Computed values

Task: estimate the r2SCAN+rVV10 result for the etch step (*Si)(*SiH)SiCl2 + HCl(g) → (*Si)SiCl3 + *SiH2 (HCl breaking the Si-Si chain bond; once the site has reacted with 1 HCl) on H-Si(110) surface with each top Si atom singly terminated (in-plane cell area of 1.25 nm²) (remark: its k-points omit Γ, so the gap may be too wide).
Answer: HOMO level of the slab before the etch step (E_vac = 0) -5.55 eV and E_LUMO (slab, before reaction, vs. vacuum) -3.52 eV

Task: estimate the r2SCAN+rVV10 result for a full inhibitor layer of pinacolborane (bound by HBpin + H* → BC6H12O2* + H2) on amorphous SiO₂ with 4.1 OH/nm² (grafting density 2.8 molecules/nm², 1.45 nm² simulation cell) (remark: one patch of a glass that a learned potential made; sensitive to the site; the slab has a lower form; this layer may not form).
Answer: slab highest occupied molecular orbital (HOMO) energy, E − E_vac -6.10 eV and slab CBM vs. vacuum -0.69 eV